Computed values

According to PBEsol, HfZr2C2 (Immm) has a density of states within about 0.2 eV of the Fermi level of 0.433 states/eV per atom, a shear modulus (Hill average) of 116.2 GPa, a Young's modulus (Hill average) of 285.5 GPa, a Poisson's ratio (Hill average) of 0.228, a longitudinal speed of sound in a polycrystal of 6.232 km/s and a transverse speed of sound in a polycrystal of 3.697 km/s.
At the r2SCAN+SOC level, Hf4Pd5In (P4/mmm) shows a density of states within about 0.2 eV of the Fermi level of 0.701 states/eV per atom.
At the BEEF-vdW level, IrCoRhAl4 (Amm2) (+1% biaxial strain in the (001) plane) shows a density of states within about 0.2 eV of the Fermi level of 0.462 states/eV per atom, an energy relative to the unstrained cell of 2.837 meV/atom and a mean in-plane stress, positive in tension of 3.100 GPa.
At the WC level, TiCo7 (P-6m2, no. 187) (remark: doubtful) shows a density of states within about 0.2 eV of the Fermi level of 1.079 states/eV per atom, a spin polarisation near the Fermi level of -54.77 % and a largest spin moment on one atom of 1.424 μB.
According to AM05, Ti4Pd3Pt (Fmm2) has a density of states within about 0.2 eV of the Fermi level of 1.162 states/eV per atom.
According to LDA (VWN), VReFe4 (F-43m, no. 216) (ε_biax = +2% in the (001) plane) has a density of states within about 0.2 eV of the Fermi level of 1.397 states/eV per atom, a spin polarisation near the Fermi level of 24.49 % and a largest spin moment on one atom of 0.930 μB.
According to MS2, CoAl5 (P4/mmm) has a density of states within about 0.2 eV of the Fermi level of 0.370 states/eV per atom.
According to SOGGA, Sr2Pt3AuSn4 (P-4m2, no. 115) (remark: doubtful) has a density of states within about 0.2 eV of the Fermi level of 0.398 states/eV per atom.
According to r²SCAN, LaC2 (C2/m, no. 12) (lattice parameters set to YC2 values) has a density of states within about 0.2 eV of the Fermi level of 0.142 states/eV per atom.
At the PBEsol level, Rh3ReAs4 (Pm) (+2% biaxial strain in the (001) plane) shows a density of states within about 0.2 eV of the Fermi level of 0.577 states/eV per atom, an energy relative to the unstrained cell of 9.903 meV/atom and a mean in-plane stress, positive in tension of 4.894 GPa.
At the LDA level, NbSe (P-6m2, no. 187) shows a density of states within about 0.2 eV of the Fermi level of 0.712 states/eV per atom and a mean Fermi velocity of 4.850 10⁵ m/s.
According to WC, Hf2ZrTiN4 (C2/m, no. 12) (-2% uniaxial strain parallel to [100]) has a density of states within about 0.2 eV of the Fermi level of 0.366 states/eV per atom.
At the AM05 level, Ti3Nb3Pt2 (Pmm2, no. 25) shows a density of states within about 0.2 eV of the Fermi level of 0.705 states/eV per atom.
At the vdW-DF2 level, Sr2Co2GeSi (P4mm, no. 99) shows a density of states within about 0.2 eV of the Fermi level of 0.596 states/eV per atom.
According to LDA, WRh2Al (P4/mmm) (+1% biaxial strain in the (100) plane) has a density of states within about 0.2 eV of the Fermi level of 0.320 states/eV per atom, a mean Fermi velocity of 5.881 10⁵ m/s, an energy relative to the unstrained cell of 4.475 meV/atom and a mean in-plane stress, positive in tension of 5.345 GPa.
According to PBEsol+SOC, RuFe2AlC (P4/mmm, no. 123) has a density of states within about 0.2 eV of the Fermi level of 0.906 states/eV per atom, a largest spin moment on one atom of 1.468 μB and a largest orbital moment on one atom, in size of 0.027 μB.
According to HSE06, InPbSb (P63mc, no. 186) ((0001) biaxial strain, ε∥ = +3%, ε⊥ = 0) (remark: doubtful) has a density of states within about 0.2 eV of the Fermi level of 0.253 states/eV per atom.
According to AM05, Ti3Sn5 (Pmmm, no. 47) (lattice parameters set to Ti3In5 values) has a density of states within about 0.2 eV of the Fermi level of 0.871 states/eV per atom.
At the r²SCAN level, PtAu4In (P-6m2, no. 187) shows a density of states within about 0.2 eV of the Fermi level of 0.367 states/eV per atom.
According to WC, InBi (P4/nmm, no. 129) (ε_biax = +3% in the (100) plane) has a density of states within about 0.2 eV of the Fermi level of 0.281 states/eV per atom.
According to PBEsol, W2TiSiC4 (P3m1) has a density of states within about 0.2 eV of the Fermi level of 0.458 states/eV per atom, a shear modulus (Hill average) of 60.58 GPa, a Young's modulus (Hill average) of 166.4 GPa, an elastic constant C11 of 305.1 GPa, an elastic constant C12 of 169.0 GPa and an elastic constant C13 of 169.8 GPa.
According to HSE06, Li4IrAuIn2 (P-6m2, no. 187) (remark: doubtful) has a density of states within about 0.2 eV of the Fermi level of 0.339 states/eV per atom.
According to rSCAN, WTi2Al3 (Amm2, no. 38) (uniaxially strained by +2.4% along [001], zero transverse strain) has a density of states within about 0.2 eV of the Fermi level of 0.657 states/eV per atom.
According to LDA, LaPd4Ga (Cmmm, no. 65) has a density of states within about 0.2 eV of the Fermi level of 0.307 states/eV per atom.
According to r²SCAN, MoCoSi (P4/nmm, no. 129) has a density of states within about 0.2 eV of the Fermi level of 0.515 states/eV per atom, a shear modulus (Hill average) of 133.8 GPa, a Young's modulus (Hill average) of 341.8 GPa, an energy relative to the Pnma structure of 67.76 meV/atom, a Poisson's ratio (Hill average) of 0.277 and a longitudinal speed of sound in a polycrystal of 7.324 km/s.
According to r²SCAN, Sc5PAs4 (Immm, no. 71) has a density of states within about 0.2 eV of the Fermi level of 0.105 states/eV per atom.
At the vdW-DF2 level, NbWS3Se (R3m, no. 160) shows a density of states within about 0.2 eV of the Fermi level of 0.493 states/eV per atom.
At the HSE06 level, Y2TiAg6 (P6/mmm, no. 191) shows a density of states within about 0.2 eV of the Fermi level of 0.715 states/eV per atom.
At the TM level, IrPtGe2Si2 (R-3m, no. 166) shows a density of states within about 0.2 eV of the Fermi level of 0.212 states/eV per atom.
According to PBEsol, AgAuNiBi (P3m1) has a density of states within about 0.2 eV of the Fermi level of 0.440 states/eV per atom and a mean Fermi velocity of 6.167 10⁵ m/s.
At the SCAN level, CaRh2O6 (P-31m) (remark: doubtful: the average over energy may be far from the value at the Fermi level itself, and can even change the other way) shows a density of states within about 0.2 eV of the Fermi level of 0.459 states/eV per atom.
According to r²SCAN, NbCu2Al (Fm-3m, no. 225) has a density of states within about 0.2 eV of the Fermi level of 0.668 states/eV per atom and a mean Fermi velocity of 3.167 10⁵ m/s.